First-principles data

At the r²SCAN+rVV10 level, Hf3TiGe7TcF32 (P1) shows a mass per unit volume of 4.78 g cm⁻³, a decomposition energy ΔEd (compound minus competing phases) of 106 meV per atom and an atomisation energy per atom of 4.95 eV per atom.

At the r²SCAN+rVV10 level, BiInS3 (Pnma) shows a V/N of 22.8 Å3/atom.

At the the study of a defect (r²SCAN, against HSE06's band edges, with one trapped carrier's self-interaction removed) level, antimony at the tellurium position in KNaCuNbOTe3 (P2_1/c) shows an impurity formation energy for a Fermi level at the center of the band gap of 1.35 eV.

At the DFT (r2SCAN) level, MgIn6Ti(BO3)8 (R-3) shows a magnetization M of 0.00 Bohr magnetons per atom.

At the r²SCAN+rVV10 level, HgZn4BeTe6 (P-42_1m) shows a calculated Eg^dir of 1.60 eV.

According to RPBE, the YGe3 (010) surface (Cmcm) (slab: large) has a DFT-RPBE adsorption energy E_ads of O of -1.71 eV.

At the HSEsol level, K5LiPb3I12 (P2/m) shows a V/N of 44.9 Å3/atom.

At the a learned potential (on structures that it relaxed and DFT didn't) level, SiC (silicon carbide) (P-6m2) (ion: Cu, by: interstitial, directions: 1) shows a lowest barrier to long-range interstitial Cu migration from a machine-learned interatomic potential of 1.00 eV.